Within r2SCAN, a (3 3 2) slab of CuAl2-type Zr$_2$Ni (treated as non-magnetic) is found to have an E$_{vac}$ − E$_F$ of 3.82 eV.
A (01-18) slab of Ge$_5$Te$_6$ (R-3m) was studied in PBEsol, where its E$_{vac}$ − E$_F$ equals 4.66 eV.